DFT results

K2MnF4 (I4/mmm), (110) surface, ending in half a plane of F over K2MnF2
functional: r²SCAN+U
surface energy per unit area: 0.42 J/m2

2H-aluminium nitride, N_i–O_N
functional: r2SCAN
remark: O_N–N_i(+2) is lower with its parts further apart; the host may rearrange around O_N–N_i(+2)
pair binding energy ((O_N-N_i) (q = +2) formed from O_N (q = +1) + N_i (q = +1), positive means attraction): -1.21 eV

Ga2SrTe4 (No. 66), (010)-oriented surface, top layer half a layer of Sr, then Te, from the bulk band edges
functional: r²SCAN+rVV10
E_vac − E_VBM: 4.09 eV

Pt2Y5Sb (No. 140), (101)-oriented surface, top layer Y, then Y and Pt and, on the other side, top layer Y, then Pt
functional: r2SCAN
average surface energy: 1.16 J/m2
average isotropic surface stress (positive = tensile): 0.5 N/m